Calculated properties

PBEsol+DMFT predicts that a (010)-oriented orthorhombic NbW2 surface (#65) (13.5 Å film) has a largest lasting moment of a d shell in the paramagnet of 0.070 μB, a largest instantaneous moment of a d shell of 1.730 μB and a mass enhancement of the quasiparticles of 1.034.

PBEsol+DMFT gives orthorhombic Pt6Ir4AlCo (#38) (remark: not the ground state) a largest lasting moment of a d shell in the paramagnet of 1.352 μB, a largest instantaneous moment of a d shell of 1.807 μB and a mass enhancement of the quasiparticles of 1.532.

PBEsol+DMFT gives MnFe14Zn (Cmmm) a largest lasting moment of a d shell in the paramagnet of 2.894 μB and a largest instantaneous moment of a d shell of 3.244 μB.

PBEsol+DMFT gives a (11-20)-oriented trigonal NiSnSb2 surface (#156) (6.1 Å film) a largest lasting moment of a d shell in the paramagnet of 0.168 μB, a largest instantaneous moment of a d shell of 0.960 μB and a mass enhancement of the quasiparticles of 1.200.